Simulation summary

SrZnV(PO₄)₂ (P1̄) | r²SCAN+U | shear modulus of elasticity: 44.9 GPa | elastic modulus (E): 115 GPa | Poisson's ratio: 0.29 | calculated density: 4.16 g/cc | bulk modulus of elasticity: 86.7 GPa | universal anisotropy index A^U: 0.66